Computed values

ordered Hf<sub>0.5</sub>Zr<sub>0.5</sub>O<sub>2</sub> in Pc, #7, C<sub>O</sub>–W<sub>Hf</sub>, polar orthorhombic phase, Hf and Zr in alternate (001) planes, charge -1, spin 1/2, on the O site with 1 Hf and 2 Zr at a mean 2.11 Å, about C1 symmetry, nucleus: W with 1 C at 1.79 Å and 5 O at 2.02 to 2.35 Å, part of the defect and with the most spin by DD-PBE0 on HSE06 geometries (remark: transition-metal guests' couplings missed their lab check; much of the isotropic part may be the PAW potential's error; the PAW potential made test molecules' isotropic parts too large; the orbital term is left out, and may be large; the isotropic part lacks core polarization) → A<sub>iso</sub>(¹⁸³W) -196 MHz